Computed values

1. Cr₂S₄Zr, (001)-cut slab, about 11 Å thick (on the ordered crystal's own axes), with Te for the outermost S: DFT-PBEsol mean distance to the nearest neighbour 2.377 Å, height between the outermost atoms 9.266 Å, distance from a replaced site to the nearest atom of the rest of the film 2.710 Å
2. (010)-oriented Ni₇Zn₃ surface (space group No. 12), 3.6 Å film: DFT-PBEsol mean distance to the nearest neighbour 2.353 Å, distance between the film's outermost nuclei 2.598 Å, shortest distance between two atoms 2.320 Å